Calculated properties

formula & system & functional & remark & energy cost of removal at the easiest site found, with any ligands abstracted from the surface [eV] \\
\hline
initially bare Ge(100), with buckled dimers (p(2×2)), after adsorbing 6.3 S per nm² & removal of one surface atom as Ge(g), 1.28 nm² cell & rev-vdW-DF2//r2SCAN+rVV10 & not checked against measurements; a rebuilt layer, which a real surface needn't reach; an upper bound & 4.44 \\